DFT results

When Os<sub>2</sub>B<sub>3</sub> in P6<sub>3</sub>/mmc (after r2SCAN structural relaxation) is calculated with HSE06 + Boltzmann transport with a constant mean free path (remark: not checked against measurements), the transverse orbital magnetoresistance Δρ/ρ at Bλ = 100 T nm (averaged over three axes) is 0.25 %, the transverse orbital magnetoresistance Δρ/ρ at Bλ = 1000 T nm (averaged over three axes) is 14 %, the longitudinal orbital magnetoresistance Δρ/ρ at Bℓ = 100 T nm, averaged over three axes is 0.058 % and the longitudinal orbital magnetoresistance Δρ/ρ at Bℓ = 1000 T nm, averaged over three axes is 2.7 %.

We ran HSE06 + Boltzmann transport with a constant mean free path on CoNb<sub>4</sub>Si in P4/mcc (after r2SCAN structural relaxation) (remark: not checked against measurements) and found that its transverse orbital magnetoresistance Δρ/ρ at Bλ = 100 T nm (averaged over three axes) is 2.6 %, its transverse orbital magnetoresistance Δρ/ρ at Bλ = 1000 T nm (averaged over three axes) is 67 %, its longitudinal orbital magnetoresistance Δρ/ρ at Bℓ = 100 T nm, averaged over three axes is 1.4 % and its longitudinal orbital magnetoresistance Δρ/ρ at Bℓ = 1000 T nm, averaged over three axes is 29 %.

We ran HSE06 + Boltzmann transport with a constant mean free path on froodite (Bi<sub>2</sub>Pd) (r²SCAN geometry, b < c < a setting) (remark: not checked against measurements) and found that its transverse orbital magnetoresistance Δρ/ρ at Bλ = 100 T nm (averaged over three axes) is 3.5 %, its transverse orbital magnetoresistance Δρ/ρ at Bλ = 1000 T nm (averaged over three axes) is 70 %, its longitudinal orbital magnetoresistance Δρ/ρ at Bℓ = 100 T nm, averaged over three axes is 1.8 % and its longitudinal orbital magnetoresistance Δρ/ρ at Bℓ = 1000 T nm, averaged over three axes is 33 %.

When TiReSi in P-62m (r2SCAN structure) is calculated with HSE06 + Boltzmann transport with a constant mean free path (remark: not checked against measurements), the transverse orbital magnetoresistance Δρ/ρ at Bλ = 100 T nm (averaged over three axes) is 0.71 %, the transverse orbital magnetoresistance Δρ/ρ at Bλ = 1000 T nm (averaged over three axes) is 31 %, the longitudinal orbital magnetoresistance Δρ/ρ at Bℓ = 100 T nm, averaged over three axes is 0.42 % and the longitudinal orbital magnetoresistance Δρ/ρ at Bℓ = 1000 T nm, averaged over three axes is 13 %.

We ran PBEsol + Boltzmann transport with a constant mean free path on ScRh3 in Pm-3m (r2SCAN structure) (remark: not checked against measurements) and found that its transverse orbital magnetoresistance Δρ/ρ at Bλ = 100 T nm (averaged over three axes) is 1.2 %, its transverse orbital magnetoresistance Δρ/ρ at Bλ = 1000 T nm (averaged over three axes) is 36 %, its longitudinal orbital magnetoresistance Δρ/ρ at Bℓ = 100 T nm, averaged over three axes is 0.48 % and its longitudinal orbital magnetoresistance Δρ/ρ at Bℓ = 1000 T nm, averaged over three axes is 6.1 %.

We ran r²SCAN + Boltzmann transport with a constant mean free path on the K-Zn-Bi compound K₆ZnBi₅ in Pmmn (relaxed using the r2SCAN functional, a the shortest axis and b the longest) (remark: not checked against measurements; without dispersion, so weakly bound layers or chains may lie too far apart; its Fermi surface is small, so slight doping could change this greatly) and found that its transverse orbital magnetoresistance Δρ/ρ at Bλ = 100 T nm (averaged over three axes) is 1.9 %, its transverse orbital magnetoresistance Δρ/ρ at Bλ = 1000 T nm (averaged over three axes) is 100 %, its longitudinal orbital magnetoresistance Δρ/ρ at Bℓ = 100 T nm, averaged over three axes is 1.5 % and its longitudinal orbital magnetoresistance Δρ/ρ at Bℓ = 1000 T nm, averaged over three axes is 44 %.

We ran LAK + Boltzmann transport with a constant mean free path on RuTiSi in Pnma (at the r2SCAN equilibrium geometry, lattice constants ordered b < a < c) (remark: not checked against measurements) and found that its transverse orbital magnetoresistance Δρ/ρ at Bλ = 100 T nm (averaged over three axes) is 1.7 %, its transverse orbital magnetoresistance Δρ/ρ at Bλ = 1000 T nm (averaged over three axes) is 66 %, its longitudinal orbital magnetoresistance Δρ/ρ at Bℓ = 100 T nm, averaged over three axes is 0.47 % and its longitudinal orbital magnetoresistance Δρ/ρ at Bℓ = 1000 T nm, averaged over three axes is 8.1 %.

We ran r²SCAN + Boltzmann transport with a constant mean free path on tetragonal pentamolybdenum trisilicide in I4/mcm (after r2SCAN structural relaxation) (remark: not checked against measurements) and found that its transverse orbital magnetoresistance Δρ/ρ at Bλ = 100 T nm (averaged over three axes) is 2.3 %, its transverse orbital magnetoresistance Δρ/ρ at Bλ = 1000 T nm (averaged over three axes) is 56 %, its longitudinal orbital magnetoresistance Δρ/ρ at Bℓ = 100 T nm, averaged over three axes is 1.1 % and its longitudinal orbital magnetoresistance Δρ/ρ at Bℓ = 1000 T nm, averaged over three axes is 16 %.

When La3Ge3Cl2 in C2/m (r2SCAN structure, axes b < c < a) is calculated with LAK + Boltzmann transport with a constant mean free path (remark: not checked against measurements; without dispersion, so weakly bound layers or chains may lie too far apart), the transverse orbital magnetoresistance Δρ/ρ at Bλ = 100 T nm (averaged over three axes) is 2.6 %, the transverse orbital magnetoresistance Δρ/ρ at Bλ = 1000 T nm (averaged over three axes) is 56 %, the longitudinal orbital magnetoresistance Δρ/ρ at Bℓ = 100 T nm, averaged over three axes is 1.5 % and the longitudinal orbital magnetoresistance Δρ/ρ at Bℓ = 1000 T nm, averaged over three axes is 20 %.

When copper disulphide in Pnnm (r2SCAN-relaxed structure, c < a < b) is calculated with LAK + Boltzmann transport with a constant mean free path (remark: not checked against measurements), the transverse orbital magnetoresistance Δρ/ρ at Bλ = 100 T nm (averaged over three axes) is 0.32 %, the transverse orbital magnetoresistance Δρ/ρ at Bλ = 1000 T nm (averaged over three axes) is 12 %, the longitudinal orbital magnetoresistance Δρ/ρ at Bℓ = 100 T nm, averaged over three axes is 0.19 % and the longitudinal orbital magnetoresistance Δρ/ρ at Bℓ = 1000 T nm, averaged over three axes is 6.6 %.

When D023-Ga<sub>3</sub>Zr (after r2SCAN structural relaxation) is calculated with HSE06 + Boltzmann transport with a constant mean free path (remark: not checked against measurements), the transverse orbital magnetoresistance Δρ/ρ at Bλ = 100 T nm (averaged over three axes) is 1.2 %, the transverse orbital magnetoresistance Δρ/ρ at Bλ = 1000 T nm (averaged over three axes) is 40 %, the longitudinal orbital magnetoresistance Δρ/ρ at Bℓ = 100 T nm, averaged over three axes is 0.76 % and the longitudinal orbital magnetoresistance Δρ/ρ at Bℓ = 1000 T nm, averaged over three axes is 22 %.

When Hf6NiSb2 in P-62m (r2SCAN structure) is calculated with LAK + Boltzmann transport with a constant mean free path (remark: not checked against measurements), the transverse orbital magnetoresistance Δρ/ρ at Bλ = 100 T nm (averaged over three axes) is 1.2 %, the transverse orbital magnetoresistance Δρ/ρ at Bλ = 1000 T nm (averaged over three axes) is 43 %, the longitudinal orbital magnetoresistance Δρ/ρ at Bℓ = 100 T nm, averaged over three axes is 0.55 % and the longitudinal orbital magnetoresistance Δρ/ρ at Bℓ = 1000 T nm, averaged over three axes is 23 %.

When Sn<sub>5</sub>Ir<sub>6</sub>B<sub>2</sub> in P-62m (after r2SCAN structural relaxation) is calculated with r²SCAN + Boltzmann transport with a constant mean free path (remark: not checked against measurements), the transverse orbital magnetoresistance Δρ/ρ at Bλ = 100 T nm (averaged over three axes) is 3.5 %, the transverse orbital magnetoresistance Δρ/ρ at Bλ = 1000 T nm (averaged over three axes) is 99 %, the longitudinal orbital magnetoresistance Δρ/ρ at Bℓ = 100 T nm, averaged over three axes is 2.0 % and the longitudinal orbital magnetoresistance Δρ/ρ at Bℓ = 1000 T nm, averaged over three axes is 32 %.

We ran HSE06 + Boltzmann transport with a constant mean free path on Ti6Si2B in P-62m (r2SCAN structure) (remark: not checked against measurements) and found that its transverse orbital magnetoresistance Δρ/ρ at Bλ = 100 T nm (averaged over three axes) is 0.38 %, its transverse orbital magnetoresistance Δρ/ρ at Bλ = 1000 T nm (averaged over three axes) is 21 %, its longitudinal orbital magnetoresistance Δρ/ρ at Bℓ = 100 T nm, averaged over three axes is 0.20 % and its longitudinal orbital magnetoresistance Δρ/ρ at Bℓ = 1000 T nm, averaged over three axes is 10 %.

When ThCr2Si2-type Co<sub>2</sub>SrSi<sub>2</sub> (after r2SCAN structural relaxation) is calculated with PBEsol + Boltzmann transport with a constant mean free path (remark: not checked against measurements), the transverse orbital magnetoresistance Δρ/ρ at Bλ = 100 T nm (averaged over three axes) is 0.60 %, the transverse orbital magnetoresistance Δρ/ρ at Bλ = 1000 T nm (averaged over three axes) is 17 %, the longitudinal orbital magnetoresistance Δρ/ρ at Bℓ = 100 T nm, averaged over three axes is 0.10 % and the longitudinal orbital magnetoresistance Δρ/ρ at Bℓ = 1000 T nm, averaged over three axes is 2.5 %.

We ran r²SCAN+SOC + Boltzmann transport with a constant mean free path on CuHfGe<sub>2</sub> in P4/nmm (after r2SCAN structural relaxation) (remark: not checked against measurements) and found that its transverse orbital magnetoresistance Δρ/ρ at Bλ = 100 T nm (averaged over three axes) is 2.1 %, its transverse orbital magnetoresistance Δρ/ρ at Bλ = 1000 T nm (averaged over three axes) is 62 %, its longitudinal orbital magnetoresistance Δρ/ρ at Bℓ = 100 T nm, averaged over three axes is 1.2 % and its longitudinal orbital magnetoresistance Δρ/ρ at Bℓ = 1000 T nm, averaged over three axes is 30 %.

We ran LAK + Boltzmann transport with a constant mean free path on CaAl<sub>4</sub> in I4/mmm (after r2SCAN structural relaxation) (remark: not checked against measurements) and found that its transverse orbital magnetoresistance Δρ/ρ at Bλ = 100 T nm (averaged over three axes) is 4.0 %, its transverse orbital magnetoresistance Δρ/ρ at Bλ = 1000 T nm (averaged over three axes) is 86 %, its longitudinal orbital magnetoresistance Δρ/ρ at Bℓ = 100 T nm, averaged over three axes is 2.2 % and its longitudinal orbital magnetoresistance Δρ/ρ at Bℓ = 1000 T nm, averaged over three axes is 29 %.

When AuYSi in P6<sub>3</sub>/mmc (after r2SCAN structural relaxation) is calculated with PBEsol + Boltzmann transport with a constant mean free path (remark: not checked against measurements), the transverse orbital magnetoresistance Δρ/ρ at Bλ = 100 T nm (averaged over three axes) is 1.0 %, the transverse orbital magnetoresistance Δρ/ρ at Bλ = 1000 T nm (averaged over three axes) is 36 %, the longitudinal orbital magnetoresistance Δρ/ρ at Bℓ = 100 T nm, averaged over three axes is 0.33 % and the longitudinal orbital magnetoresistance Δρ/ρ at Bℓ = 1000 T nm, averaged over three axes is 8.0 %.

We ran LAK + Boltzmann transport with a constant mean free path on Sn<sub>2</sub>AgLi<sub>2</sub> in I4<sub>1</sub>/amd (after r2SCAN structural relaxation) (remark: not checked against measurements) and found that its transverse orbital magnetoresistance Δρ/ρ at Bλ = 100 T nm (averaged over three axes) is 1.9 %, its transverse orbital magnetoresistance Δρ/ρ at Bλ = 1000 T nm (averaged over three axes) is 45 %, its longitudinal orbital magnetoresistance Δρ/ρ at Bℓ = 100 T nm, averaged over three axes is 0.65 % and its longitudinal orbital magnetoresistance Δρ/ρ at Bℓ = 1000 T nm, averaged over three axes is 9.3 %.

When SnCu<sub>3</sub> in P6<sub>3</sub>/mmc (after r2SCAN structural relaxation) is calculated with PBEsol + Boltzmann transport with a constant mean free path (remark: not checked against measurements), the transverse orbital magnetoresistance Δρ/ρ at Bλ = 100 T nm (averaged over three axes) is 3.0 %, the transverse orbital magnetoresistance Δρ/ρ at Bλ = 1000 T nm (averaged over three axes) is 55 %, the longitudinal orbital magnetoresistance Δρ/ρ at Bℓ = 100 T nm, averaged over three axes is 1.5 % and the longitudinal orbital magnetoresistance Δρ/ρ at Bℓ = 1000 T nm, averaged over three axes is 28 %.

We ran r²SCAN + Boltzmann transport with a constant mean free path on Sn<sub>3</sub>Zr<sub>5</sub>S in P6<sub>3</sub>/mcm (after r2SCAN structural relaxation) (remark: not checked against measurements) and found that its transverse orbital magnetoresistance Δρ/ρ at Bλ = 100 T nm (averaged over three axes) is 2.8 %, its transverse orbital magnetoresistance Δρ/ρ at Bλ = 1000 T nm (averaged over three axes) is 58 %, its longitudinal orbital magnetoresistance Δρ/ρ at Bℓ = 100 T nm, averaged over three axes is 1.6 % and its longitudinal orbital magnetoresistance Δρ/ρ at Bℓ = 1000 T nm, averaged over three axes is 27 %.

When Ti<sub>3</sub>O in P-31c (after r2SCAN structural relaxation) is calculated with HSE06 + Boltzmann transport with a constant mean free path (remark: not checked against measurements), the transverse orbital magnetoresistance Δρ/ρ at Bλ = 100 T nm (averaged over three axes) is 2.3 %, the transverse orbital magnetoresistance Δρ/ρ at Bλ = 1000 T nm (averaged over three axes) is 58 %, the longitudinal orbital magnetoresistance Δρ/ρ at Bℓ = 100 T nm, averaged over three axes is 0.78 % and the longitudinal orbital magnetoresistance Δρ/ρ at Bℓ = 1000 T nm, averaged over three axes is 15 %.

We ran HSE06 + Boltzmann transport with a constant mean free path on Hf2PbC in P63/mmc (r2SCAN structure) (remark: not checked against measurements) and found that its transverse orbital magnetoresistance Δρ/ρ at Bλ = 100 T nm (averaged over three axes) is 1.5 %, its transverse orbital magnetoresistance Δρ/ρ at Bλ = 1000 T nm (averaged over three axes) is 39 %, its longitudinal orbital magnetoresistance Δρ/ρ at Bℓ = 100 T nm, averaged over three axes is 0.78 % and its longitudinal orbital magnetoresistance Δρ/ρ at Bℓ = 1000 T nm, averaged over three axes is 12 %.

We ran LAK + Boltzmann transport with a constant mean free path on Sn<sub>2</sub>Ni<sub>2</sub>La in I4/mmm (after r2SCAN structural relaxation) (remark: not checked against measurements) and found that its transverse orbital magnetoresistance Δρ/ρ at Bλ = 100 T nm (averaged over three axes) is 0.95 %, its transverse orbital magnetoresistance Δρ/ρ at Bλ = 1000 T nm (averaged over three axes) is 21 %, its longitudinal orbital magnetoresistance Δρ/ρ at Bℓ = 100 T nm, averaged over three axes is 0.36 % and its longitudinal orbital magnetoresistance Δρ/ρ at Bℓ = 1000 T nm, averaged over three axes is 8.6 %.